Simulation summary

Crystal & Case & Functional & Remark & Result \\
\hline
α-cristobalite SiO2(101) with 4.9 single silanols per nm² & reaction O-Sb(OEt)2* + Te(SiMe3)2 → O-Sb(OEt)(Te(SiMe3))* + SiMe3(OEt) (ligand swap with a co-reactant; following O-H* + Sb(OEt)3 → O-Sb(OEt)2* + EtOH; the grafted Sb is bonded to one O of the surface), 1.63 nm² cell & ωB97M-V//r2SCAN+rVV10 & not checked against measurements & adsorption energy before reaction (negative if bound) -0.85 eV; reaction energy (from the separated reactants to the separated products) -0.87 eV; reaction energy (from the separated reactants to the adsorbed products, before desorption) -0.74 eV \\
Si(001)-(2×1) with SB steps having rebonded edges and H passivation away from the reaction site & reaction PH2C(CH3)3(g) → PH2* + C(CH3)3* (dissociative adsorption) at two neighbouring rebonded atoms at a step's foot (bare Si and bare Si), 4.73 nm² cell & RPBE//r2SCAN+rVV10 & not checked against measurements & adsorption energy before reaction (negative if bound) -0.76 eV; reaction energy (from the separated reactants to the product) -1.78 eV \\
bare Ge(111), with adatoms and rest atoms (2×2) & etch step SF4(g) → F (on 1 Ge) + SF3 (on 1 Ge) (SF4 breaking its S-F bond), 1.66 nm² cell & rev-vdW-DF2//r2SCAN+rVV10 & not checked against measurements & adsorption energy before reaction (negative if bound) -0.44 eV; reaction energy (from the separated reactants to the product) -2.06 eV \\